Compound, Symmetry, System, Theory, Remark, Result
rhombohedral AgBi2RuO6, R3, -, DFT-r2SCAN, -, phonon free energy F_ph(50 K) 50 meV per atom; phonon free energy F_ph(100 K) 46 meV per atom; phonon free energy F_ph(200 K) 31 meV per atom; phonon free energy F_ph(298 K) 7 meV per atom; phonon free energy F_ph(600 K) -107 meV per atom; phonon free energy F_ph(1000 K) -314 meV per atom
tetragonal Li6WN4, P42/nmc, -, DFT-r2SCAN, -, energy above the convex hull 0.0 meV per atom; energy of cohesion 4.24 eV atom⁻¹; calculated density 4.33 g cm⁻³; energy of formation including the spin-orbit interaction -0.909 eV atom⁻¹
cubic Ba3SiO5, P-43m, -, DFT-r2SCAN, signs depend on the cell's orientation, electronic contribution to the Pockels coefficient r41 -1.87 pm/V
CaLa2Se4, I-42d, -, r2SCAN and r2SCAN+rVV10, -, refractive index n_⊥ for polarisation normal to c 2.760; n_c 2.777
orthorhombic Ba4SrS5, Immm, at 300 kelvin, r2SCAN+rVV10, -, phonon thermal conductivity along the a axis 5.5 W/(m·K); lattice thermal conductivity along [010] 5.1 W/(m·K); lattice part of the thermal conductivity along c 4.3 W/(m·K)
MnSnGeO6, P42nm, -, r2SCAN+U, -, √⟨u_c²⟩ of O at 298 K 0.059 Å; √⟨u_⊥c²⟩ of O at 298 K 0.072 Å
α-VTeO4, P21/c, at 300 K, r2SCAN+U+rVV10, -, "median v_g of heat-carrying phonons along the κ_max direction 2.5 km/s; median τ_ph (heat carriers, highest-κ direction) 13 ps"
Rh2Al5, P63/mmc, at 300 K, DFT-r2SCAN, -, percentage ratio of third-order to harmonic forces under classical thermal sampling 15; four-phonon percentage of the total scattering rate of heat-carrying phonons 5; percentage contribution of tunneling to thermal conductivity 6